First-principles data

r2SCAN meta-GGA predicts that Zn3S2Se (P63mc) has a calculated band gap of 2.2 eV.